Calculated properties

PBE0-D3(BJ)//ωB97X-D3(BJ) predicts that gaseous WH2F2 (name: difluorodihydridotungsten) (remark: the singlet is spin-contaminated, so the true gap may differ much; a ground state's spin is unsure) has a singlet–triplet electronic energy gap (E_S − E_T) of 0.07 eV.